Crystal  Functional  d(Sc–I) in the adsorbate [angstrom]
Sc(CH$_3$)I$_2$* on Al/Sc-terminated Al$_3$Sc(111)  rev-vdW-DF2  2.88